{"compound": "Mo3Al", "space_group": "Pm-3n", "system": "Mo–Al vacancy pair", "method": "r²SCAN", "remark": "not checked against measurements; a lower path may exist", "volume of migration [Å3]": 2.4, "Vineyard attempt frequency [THz]": 7.2, "absolute value of the saddle-point imaginary phonon frequency [THz]": 4.4}
{"compound": "gaseous SiEt2", "system": "name: diethylsilicon", "method": "PBE0-D3(BJ)//ωB97X-D3(BJ)", "remark": "not checked against measurements", "vertical ionization energy [eV]": 7.79, "adiabatic ionisation potential (AIP) [eV]": 7.31, "EA_v [eV]": 0.52, "VDE of the anion [eV]": 0.71}
{"compound": "4H-SiC", "system": "complex formed by a B dopant on a Si site and a C vacancy defect, minimum-energy configuration at every charge state", "method": "DD-r2SCAN", "remark": "not checked against measurements", "lowest principal elastic dipole moment at charge 0 (positive sign: defect expands the lattice) [eV]": -22.1, "P_2 (q = 0), elastic dipole tensor eigenvalue with P_1 ≤ P_2 ≤ P_3 (positive for expansion) [eV]": -6.1, "P_1 in the 0 charge state (elastic dipole principal values ordered P_1 ≥ P_2 ≥ P_3, positive for dilatation of the crystal) [eV]": 0.5}
{"compound": "the gas-phase reaction ScCl3(OMe2) → ScCl3 + Me2O", "method": "a collision-limit estimate on CCSD(T)//PBE0-D3(BJ)", "remark": "not checked against measurements", "log10 of an upper bound on the high-pressure rate constant in s⁻¹ at 200 °C": 0.2, "log10 of an upper bound on the high-pressure rate constant in s⁻¹ at 300 °C": 3.2, "log10 of an upper bound on the high-pressure rate constant in s⁻¹ at 400 °C": 5.3}
{"compound": "InGaZnO4", "space_group": "P2/m", "system": "vacancy of Zn, Ga and Zn ordered in rows, charge +1, spin 1/2, about C1 symmetry, nucleus: Zn with 5 O at 1.95 to 2.21 Å, 2.87 Å from the atom with the most spin", "method": "HSE06", "remark": "the state is in doubt; the isotropic part lacks core polarization", "isotropic hyperfine coupling constant of ⁶⁷Zn [MHz]": -0.45, "b(⁶⁷Zn) (hyperfine convention A∥ = a + 2b) [MHz]": 1.58}
{"compound": "isolated slab with 5 metal-atom layers built from bulk P21/c Hf0.5Zr0.5O2 in the (001) orientation", "system": "plane-by-plane Hf/Zr ordering, uncovered surfaces", "method": "r2SCAN+rVV10", "remark": "not checked against measurements", "mean metal–ligand bond distance ⟨d⟩ in metal layer 1 numbered from the termination with the higher vacuum level [angstrom]": 2.059, "mean metal–ligand bond distance ⟨d⟩ in metal layer 2 numbered from the termination with the higher vacuum level [angstrom]": 2.121, "mean metal–ligand bond distance ⟨d⟩ in metal layer 3 numbered from the termination with the higher vacuum level [angstrom]": 2.126, "mean metal–ligand bond distance ⟨d⟩ in metal layer 4 numbered from the termination with the higher vacuum level [angstrom]": 2.119, "mean metal–ligand bond distance ⟨d⟩ in metal layer 5 numbered from the termination with the higher vacuum level [angstrom]": 2.060}
{"compound": "a-In–Ga–Zn–O with cation ratio In:Ga:Zn = 1:1:2", "system": "Zn atom (bonded to 3 O; 3.47 Å from the defect) at an O vacancy (charge 0; the missing O was bonded to 1 In, 1 Ga and 2 Zn; nearest metals In at 1.5 Å, Zn at 2.2 Å, Zn at 2.3 Å, Ga at 2.7 Å and Zn at 3.5 Å)", "method": "r²SCAN", "remark": "such values missed their lab check; a learned potential made the glass", "⁶⁷Zn quadrupole coupling C_Q (eQV_zz/h) [MHz]": 50.3, "quadrupolar asymmetry": 0.58}
{"compound": "a-In–Ga–Zn–O with cation ratio In:Ga:Zn = 1:2:1", "system": "O atom (bonded to 1 In, 1 Ga and 2 Zn; 2.55 Å from the defect) at interstitial H (charge -1; as H on metal; nearest metals Zn at 1.7 Å, Ga at 1.9 Å, Ga at 2.5 Å, Ga at 2.8 Å and Zn at 3.1 Å)", "method": "r²SCAN", "remark": "such values missed their lab check; a learned potential made the glass; usually not the lowest form at this charge; includes a lasting rearrangement of the glass", "NQCC C_Q for ¹⁷O [MHz]": 1.07, "quadrupolar asymmetry": 0.31}
{"compound": "HN(CH3)2 adsorbate on the Si termination of TiSi(210) (axis convention b < c < a)", "method": "detailed balance with unit sticking on RPBE//rev-vdW-DF2", "remark": "the same calculation in rev-vdW-DF2 missed its lab check on binding energies", "base-10 logarithm of the desorption rate constant in s⁻¹ at 200 °C": 11.2, "base-10 logarithm of the desorption rate constant in s⁻¹ at 300 °C": 12.1, "base-10 logarithm of the desorption rate constant in s⁻¹ at 400 °C": 12.8}
{"compound": "clean Ru(0001)", "system": "surface Ru atom (bonded to 9 Ru, and to In of the adsorbate; level with the adsorbate-free surface's top heavy atom; one of 3 alike) beside reacted InMe3 (split into CH3In (on Ru) and 2 × CH3 (on Ru)), adsorbate coverage of 0.99 per nm²", "method": "r2SCAN ΔSCF on r2SCAN+rVV10 geometries", "remark": "its lab check passed, but had no case like this; other products may be lower", "Ru 3d5/2 binding energy (referenced to the Fermi level, calibrated to one measured line) [eV]": 279.61, "Ru 3d5/2 BE shift from the substrate signal [eV]": -0.38, "initial-state component of the Ru 3d5/2 binding energy shift with respect to the substrate line [eV]": -0.35, "final-state component of the Ru 3d5/2 CLS (referenced to the substrate line) [eV]": -0.03}
{"compound": "CaF2(111)", "system": "reaction Ca* + F* + Al(CH3)3(g) → Ca(CH3)* + AlF(CH3)2(g) at a top Ca atom (originally bonded to 7 F), 1.52 nm² cell", "method": "RPBE//r2SCAN+rVV10", "remark": "not checked against measurements", "reaction energy ΔE for taking up the ligand [eV]": 1.15}
{"compound": "Al2O3 with an amorphous structure", "system": "reaction Al-O + H2 → Al-H + H-O of one molecule with one Al-O bond, in the pre-reactive complex formed at one typical 1.83 Å bond, where the Al to be attacked has 5 O neighbours in the host and the leaving O binds 3 Al at 98° and 107° to that bond", "method": "r2SCAN+rVV10", "remark": "a learned potential made the glass", "partial charge of the attacked aluminum from Bader analysis [e]": 2.50, "Bader charge on the leaving O atom [e]": -1.65, "QTAIM charge of the molecule's attacking H atom [e]": -0.07, "AIM charge on the hydrogen atom being transferred [e]": 0.01}